Simulation summary

According to r2SCAN + SOC, SrYAuTe3 (P2_1/m) (remark: The undoped crystal's own electrons and holes change the coefficient by 10 μV/K or more up to 10¹⁸ per cm³ at 600 K and up to 10¹⁹ at 900 K, and the second set's often at heavier doping and lower temperature too. Those values hang on the gap, and on giving electrons and holes the same relaxation time. r2SCAN usually makes a gap too narrow. HSE06 gives these bands a gap of 0.79 eV) has an intrinsic Seebeck coefficient along the direction of highest electrical conductivity at 300 K of 348 μV K⁻¹, an intrinsic Seebeck coefficient along the direction of highest electrical conductivity at 600 K of 167 μV K⁻¹, an intrinsic Seebeck coefficient along the direction of highest electrical conductivity at 900 K of 94 μV K⁻¹, a 300 K undoped thermopower along the axis of second-highest σ of -580 μV K⁻¹, a 600 K undoped thermopower along the axis of second-highest σ of -380 μV K⁻¹ and a 900 K undoped thermopower along the axis of second-highest σ of -315 μV K⁻¹.